First-principles data

When B2 Ba1 Nb1 O6 (space group R3̄, No. 148) is calculated with r2SCAN, the elastic shear modulus is 37.8 GPa, the tensile modulus is 101 GPa, the Poisson's ratio ν is 0.33, the ρ_calc is 4.52 g/cc, the bulk modulus (K) is 81.6 GPa and the AU is 4.3.

When Ag1 O2 Sr1 (space group P4/mmm, No. 123) is calculated with r2SCAN, the elastic shear modulus is 53.1 GPa, the tensile modulus is 136 GPa, the Poisson's ratio ν is 0.28, the ρ_calc is 6.37 g/cc, the bulk modulus (K) is 96.0 GPa and the AU is 2.0.

When Ba2CaCu3F14 (space group C2/c) is calculated with r2SCAN, the elastic shear modulus is 31.7 GPa, the tensile modulus is 82.7 GPa, the Poisson's ratio ν is 0.30, the ρ_calc is 4.86 g/cc, the bulk modulus (K) is 70.1 GPa and the AU is 0.09.

When Mg2 O4 Si1 (space group Fddd, No. 70) is calculated with r2SCAN, the elastic shear modulus is 71.4 GPa, the tensile modulus is 182 GPa, the Poisson's ratio ν is 0.27, the ρ_calc is 3.21 g/cc, the bulk modulus (K) is 130 GPa and the AU is 1.1. Experiment gives Mg2 O4 Si1 (forsterite, Pnma) a Poisson's ratio of 0.242, a density of 3.27 g/cm³ (printed as specific gravity) and a bulk modulus of 128.8 GPa (298 K, adiabatic, resonance ultrasonic spectroscopy). Experiment gives Mg2 O4 Si1 (olivine, Pnma) a shear modulus of 82 GPa (300 K). Experiment gives Mg2 O4 Si1 (orthorhombic, Pnma) a Young's modulus of 201 GPa (polycrystal, 293 K, isotropic average from single-crystal data).

When Ca1 La1 Sr2 Te4 (space group P2/m, No. 10) is calculated with r²SCAN+rVV10, the elastic shear modulus is 25.6 GPa, the tensile modulus is 64.1 GPa, the Poisson's ratio ν is 0.25, the ρ_calc is 5.17 g/cc, the bulk modulus (K) is 43.3 GPa and the AU is 1.6.

When Mg2 Sr1 Zn9 (space group R3̄m, No. 166) is calculated with r2SCAN, the elastic shear modulus is 38.8 GPa, the tensile modulus is 98.2 GPa, the Poisson's ratio ν is 0.27, the ρ_calc is 5.89 g/cc, the bulk modulus (K) is 70.1 GPa and the AU is 0.49.

We ran r2SCAN on Rb2ZnF5 (space group P4/mmm) and found that its elastic shear modulus is 14.6 GPa, its tensile modulus is 36.7 GPa, its Poisson's ratio ν is 0.26, its ρ_calc is 3.75 g/cc, its bulk modulus (K) is 23.7 GPa and its AU is 1.2.

When Ir2 Mg1 Ti1 (space group Fm3̄m, No. 225) is calculated with r2SCAN, the elastic shear modulus is 126 GPa, the tensile modulus is 317 GPa, the Poisson's ratio ν is 0.25, the ρ_calc is 13 g/cc, the bulk modulus (K) is 215 GPa and the AU is 0.02.